We ran r2SCAN on Ag3 Ga5 Sr2 (Ibam) and found that its states at the Fermi level is 0.38 per eV per atom.

We ran r2SCAN on CaPt5P2 (Immm) and found that its states at the Fermi level is 0.55 per eV per atom.

When Ga1 Ge3 Rh4 Sr2 (P-4m2) is calculated with r2SCAN, the states at the Fermi level is 0.44 per eV per atom.

When Li3 Pa1 Pu2 S6 (C2/m) is calculated with r2SCAN, the states at the Fermi level is 0.51 per eV per atom.

When Ca1 Mg1 Pt2 (Pmmm) is calculated with r2SCAN, the states at the Fermi level is 0.24 per eV per atom.

We ran r2SCAN on Ba1 Rh6 Sb4 (P-6m2) and found that its states at the Fermi level is 0.55 per eV per atom.

We ran r²SCAN+rVV10 on Cl6 Ge1 Sc4 (Pbam) and found that its states at the Fermi level is 0.37 per eV per atom.

We ran r²SCAN+rVV10 on sulphotsumoite (Bi₃Te₂S) and found that its states at the Fermi level is 0.025 per eV per atom.